DFT results

At the rVV10 level, SnGeF$_4$ [P2$_1$, No. 4] shows a formation energy of -2.33 eV per atom. At the GGA-PBE level, a neutral N vacancy (VN) (site 1 of 4) in Hf$_4$TiCN$_4$ [Cm, No. 8] (supercell size: 30 atoms) shows a N(E) within ~0.4 eV of E$_F$ of 0.302 states/eV per atom. At the LDA level, the alpha-YC$_2$(100) surface (film thickness 9.1 Å) (remark: doubtful: it includes the strain energy of another functional's geometry) shows a surface formation energy of 1.54 J m⁻². According to r²SCAN, ZrPbSi3Ge5 [Imm2] has a N(E) within ~0.4 eV of E$_F$ of 0.209 states/eV per atom. According to GGA-PBE, a neutral Be vacancy (VBe) in lithium beryllium arsenide LiBeAs [P4/nmm, No. 129] (48 atoms per supercell, pure elements as reference) has a ΔE$_f$ of 1.15 eV. According to GGA-PBEsol, a neutral Ga vacancy (VGa) (site 4 of 4) in Ga$_4$Al$_2$N$_5$P [P3m1, No. 156] (36 atoms per supercell, pure elements as reference) (remark: doubtful: it includes the strain energy of another functional's geometry) has a ΔE$_f$ of 5.89 eV. According to HSEsol, a nanosheet of NiPO₃ [C2/m] (1L) (remark: not the ground state; doubtful: the step to a band edge, which was taken from another method's bands, may not hold here) has an ionisation energy of 8.48 eV. According to LDA, the (100) surface of Ga5NP3As [Imm2] (7.5 Å film) has a calculated min. direct gap of 0.415 eV. According to r2SCAN+rVV10, Pb replacing Ag (PbAg) in strontium silver arsenide SrAgAs [P6$_3$/mmc, No. 194] (site fraction 1/8) (remark: doubtful) has a total spin moment per cell of 0.180 Bohr magnetons and a maximum spin magnetic moment on a single atom of 0.047 Bohr magnetons. According to GGA-PBE, a neutral B interstitial in WC-type NbN [P-6m2] (36-atom cell) has a max. displacement of host atoms of 0.083 Å. At the PET-OMAD-S (machine-learned potential) level, W$_2$MoGeSi$_5$ [Cm, No. 8] shows a lowest q = 0 optical phonon frequency ν$_{opt}$ (minus sign if imaginary) of 134.1 cm^-1. According to GGA-PBEsol, P replacing O (PO) (site 2 of 4) in barium strontium hafnium oxide BaSr$_2$Hf$_3$O$_9$ [P4/mmm, No. 123] (site fraction 1/18) (remark: doubtful) has a calculated largest spacing between adjacent energy levels near the Fermi level of 1.729 eV.